- the reaction Al(EtCp)Cl2* → Al(EtCp)Cl* + Cl* on Al-terminated NiAl(100): optB88-vdW//rev-vdW-DF2 (remark: this method puts whole depositions too far uphill; an adsorbate's ring lies on the surface, and has nearly left its metal) energy change of the surface reaction, each species adsorbed on its own -0.18 eV
- α-quartz silicon dioxide (space group P3221), F_O–H_i complex, net magnetization 1 μB (q = -1), 0 μB (q = -2): DD-r²SCAN + one-dimensional multiphonon theory with HSE06 coupling (remark: it has rearranged away from the named sites; one charge is never the lowest (negative U); the pair isn't bound at some charges; one vibration describes it poorly; the repulsion is overstated; such values missed their lab check badly, and real capture can be far faster) direct NMP electron capture cross section, 300 K, charge state -1 1.3e-18 cm²